DFT results

At the r2SCAN level, Ca1 Rh2 Zn2 [P4/mbm] shows an interband ε2 (3 eV) of 12 and an interband ε2 (5 eV) of 6.8. At the r2SCAN level, L11 PtCu [R-3m] shows an interband ε2 (0.5 eV) of 63, an interband ε2 (0.75 eV) of 50, an interband ε2 (1 eV) of 39, an interband ε2 (1.25 eV) of 28, an interband ε2 (1.5 eV) of 21 and an interband ε2 (2 eV) of 17. At the r2SCAN level, As4 Cu1 Ir3 Sr2 [P-4m2] shows an interband ε2 (3 eV) of 7.6 and an interband ε2 (5 eV) of 7.8. According to r2SCAN, Pt3 Tl2 [P63/mmc] has an interband ε2 (3 eV) of 13 and an interband ε2 (5 eV) of 7.6. At the r²SCAN+rVV10 level, Sr4Se3 [R-3m] shows an interband ε2 (3 eV) of 0.30 and an interband ε2 (5 eV) of 4.7. At the r2SCAN level, Ag1 Cu3 Ga4 Sr2 [P-4m2] shows an interband ε2 (0.5 eV) of 72, an interband ε2 (0.75 eV) of 40, an interband ε2 (1 eV) of 32, an interband ε2 (1.25 eV) of 24, an interband ε2 (1.5 eV) of 23 and an interband ε2 (2 eV) of 11. At the r2SCAN level, Ir1 Sn1 Y2 [P21/m] shows an interband ε2 (0.5 eV) of 46, an interband ε2 (0.75 eV) of 41, an interband ε2 (1 eV) of 37, an interband ε2 (1.25 eV) of 33, an interband ε2 (1.5 eV) of 24 and an interband ε2 (2 eV) of 15. According to r2SCAN, LaYMo2Si2C [Cm] has an interband ε2 (0.5 eV) of 42, an interband ε2 (0.75 eV) of 33, an interband ε2 (1 eV) of 30, an interband ε2 (1.25 eV) of 25, an interband ε2 (1.5 eV) of 23 and an interband ε2 (2 eV) of 20. At the r2SCAN level, Ni2 Sc2 Ti1 [P4/mbm] shows an interband ε2 (3 eV) of 15 and an interband ε2 (5 eV) of 6.1. At the r2SCAN level, Nb1 Zn4 Zr5 [P4/mmm] shows an interband ε2 (0.5 eV) of 56, an interband ε2 (0.75 eV) of 42, an interband ε2 (1 eV) of 37, an interband ε2 (1.25 eV) of 26, an interband ε2 (1.5 eV) of 21 and an interband ε2 (2 eV) of 22. At the r2SCAN level, Ir1 Nb1 Pt1 Ta1 [Pmmm] shows an interband ε2 (0.5 eV) of 24, an interband ε2 (0.75 eV) of 18, an interband ε2 (1 eV) of 15, an interband ε2 (1.25 eV) of 14, an interband ε2 (1.5 eV) of 17 and an interband ε2 (2 eV) of 28. According to r2SCAN, Cu5 Pt6 Si1 [Cmmm] has an interband ε2 (3 eV) of 13 and an interband ε2 (5 eV) of 6.0. According to r2SCAN, Ca3 Cu4 Ga2 [C2/m] has an interband ε2 (3 eV) of 4.4 and an interband ε2 (5 eV) of 5.4. At the r2SCAN level, Pt7 Zr1 [I4/mmm] shows an interband ε2 (0.5 eV) of 93, an interband ε2 (0.75 eV) of 84, an interband ε2 (1 eV) of 57, an interband ε2 (1.25 eV) of 49, an interband ε2 (1.5 eV) of 42 and an interband ε2 (2 eV) of 28. At the r2SCAN level, MoCr4Ru [F-43m] shows an interband ε2 (3 eV) of 25 and an interband ε2 (5 eV) of 12. According to r2SCAN, Ga1 Pd1 Sn1 [Pnma] has an interband ε2 (3 eV) of 14 and an interband ε2 (5 eV) of 6.7. At the r2SCAN level, Ni3 Sc2 Si2 [Pbam] shows an interband ε2 (3 eV) of 15 and an interband ε2 (5 eV) of 9.1. According to r2SCAN, N6 Ti1 Zr5 [C2/m] has an interband ε2 (0.5 eV) of 19, an interband ε2 (0.75 eV) of 6.5, an interband ε2 (1 eV) of 3.5, an interband ε2 (1.25 eV) of 2.3, an interband ε2 (1.5 eV) of 2.0 and an interband ε2 (2 eV) of 1.8. According to r2SCAN, As2 Bi1 Hf4 Sb1 [P-6m2] has an interband ε2 (0.5 eV) of 57, an interband ε2 (0.75 eV) of 41, an interband ε2 (1 eV) of 33, an interband ε2 (1.25 eV) of 29, an interband ε2 (1.5 eV) of 22 and an interband ε2 (2 eV) of 15. According to r2SCAN, Ac1 Ge2 Ir3 [P6/mmm] has an interband ε2 (0.5 eV) of 34, an interband ε2 (0.75 eV) of 33, an interband ε2 (1 eV) of 25, an interband ε2 (1.25 eV) of 20, an interband ε2 (1.5 eV) of 25 and an interband ε2 (2 eV) of 15. At the r2SCAN level, Au4 Mg1 Pd1 [C2/m] shows an interband ε2 (3 eV) of 9.4 and an interband ε2 (5 eV) of 5.0. According to r2SCAN, Y2ScIn3 [P4/mmm] has an interband ε2 (3 eV) of 12 and an interband ε2 (5 eV) of 7.2. At the r2SCAN level, Pd1 Rh2 Zr3 [P4/mmm] shows an interband ε2 (0.5 eV) of 98, an interband ε2 (0.75 eV) of 43, an interband ε2 (1 eV) of 26, an interband ε2 (1.25 eV) of 18, an interband ε2 (1.5 eV) of 13 and an interband ε2 (2 eV) of 9.0. At the r²SCAN+rVV10 level, La6 Rh1 Se5 [C2/m] shows an interband ε2 (0.5 eV) of 47, an interband ε2 (0.75 eV) of 38, an interband ε2 (1 eV) of 26, an interband ε2 (1.25 eV) of 14, an interband ε2 (1.5 eV) of 6.1 and an interband ε2 (2 eV) of 4.3. At the r2SCAN level, Ca1 Sr1 Zn2 [Fm-3m] shows an interband ε2 (3 eV) of 4.4 and an interband ε2 (5 eV) of 4.0. At the r2SCAN level, Al1 Au6 Mg2 [P42/mnm] shows an interband ε2 (0.5 eV) of 146, an interband ε2 (0.75 eV) of 87, an interband ε2 (1 eV) of 65, an interband ε2 (1.25 eV) of 42, an interband ε2 (1.5 eV) of 28 and an interband ε2 (2 eV) of 12. At the r²SCAN+rVV10 level, Hf2 P2 Te4 Zr3 [R-3m] shows an interband ε2 (0.5 eV) of 35, an interband ε2 (0.75 eV) of 37, an interband ε2 (1 eV) of 30, an interband ε2 (1.25 eV) of 24, an interband ε2 (1.5 eV) of 24 and an interband ε2 (2 eV) of 14. According to r2SCAN, ScCoIrSi2 [I-4m2] has an interband ε2 (0.5 eV) of 37, an interband ε2 (0.75 eV) of 37, an interband ε2 (1 eV) of 26, an interband ε2 (1.25 eV) of 24, an interband ε2 (1.5 eV) of 22 and an interband ε2 (2 eV) of 15. At the r2SCAN level, Ga1 Pd4 Pt3 [C2/m] shows an interband ε2 (3 eV) of 11 and an interband ε2 (5 eV) of 5.6. According to r2SCAN, Au4BiSb [F-43m] has an interband ε2 (0.5 eV) of 29, an interband ε2 (0.75 eV) of 39, an interband ε2 (1 eV) of 46, an interband ε2 (1.25 eV) of 30, an interband ε2 (1.5 eV) of 24 and an interband ε2 (2 eV) of 21. According to r2SCAN, C2 Se1 Te1 Y4 [P-6m2] has an interband ε2 (0.5 eV) of 0.40, an interband ε2 (0.75 eV) of 2.6, an interband ε2 (1 eV) of 5.5, an interband ε2 (1.25 eV) of 6.0, an interband ε2 (1.5 eV) of 6.2 and an interband ε2 (2 eV) of 6.7. According to r2SCAN, Ni2 Rh7 Y3 [R-3m] has an interband ε2 (0.5 eV) of 92, an interband ε2 (0.75 eV) of 79, an interband ε2 (1 eV) of 64, an interband ε2 (1.25 eV) of 52, an interband ε2 (1.5 eV) of 41 and an interband ε2 (2 eV) of 27.